First-principles data

r²SCAN gives Au segregated to a substitutional site at the Σ5 (310)[001] STGB in fcc Cu (uniaxial tensile strain along the GB normal at 0 K with fixed transverse dimensions, one gold atom per 0.20 nm² of GB, bicrystal of 40 sites, 3.6 Å wide at its narrowest, 12 Å between GBs) an average of the two in-plane normal stresses at the normal-stress maximum, tension positive of 12.1 GPa and a τ_b at peak σ_n of 0.0 GPa.